DFT (r2SCAN) predicts that K4Ca4As3P (I4mm) has an energy of mixing ΔE_mix (reference states: KCaAs and KCaP, both in space group P4/nmm) of 0.666 meV per atom.
vdW-DF2 predicts that a neutral Zn-on-La antisite in La2ZnGe (Fm-3m) (32-atom cell) (remark: doubtful: the average over energy may be far from the value at the Fermi level itself, and can even change the other way) has a density of electronic states g(E) within roughly 0.4 eV on either side of the Fermi level of 0.776 states/eV per atom.
hybrid DFT (HSE06) gives Mo2PtAl9 (R3) a density of electronic states g(E) within roughly 0.4 eV on either side of the Fermi level of 0.309 states/eV per atom.
DFT (PBEsol) predicts that Ir(11-20) surface (R-3m) (10.8 Å thick film) has a density of electronic states g(E) within roughly 0.2 eV on either side of the Fermi level of 1.182 states/eV per atom.
DFT (r2SCAN) gives an As atom occupying a P lattice site (3-fold site) in Mg3Cu2Zn2P4 (P-3m1) (substitution level 1/12) a density of electronic states g(E) within roughly 0.4 eV on either side of the Fermi level of 0.050 states/eV per atom.
DFT (PBEsol) gives a neutral Ta interstitial in Cs2TaBr6 (Fm-3m) (36-atom cell) a density of electronic states g(E) within roughly 0.4 eV on either side of the Fermi level of 0.638 states/eV per atom.
HISS gives Ni3In4(110) surface (C2/m) (3.9 Å thick film) a calculated E_gap of 0.00 eV.
DFT (r2SCAN) gives a Si atom occupying a Ga lattice site (7-fold site) in Ca3Ni3Ga8 (P-1) (substitution level 1/16) an a-axis length of 4.297 Å, a unit cell dimension b of 7.962 Å, a unit-cell parameter c of 8.135 Å, an average distance from the dopant atom to the nearest neighboring atom of 2.306 Å and a lattice volume change on a per-atom basis of -0.475 %.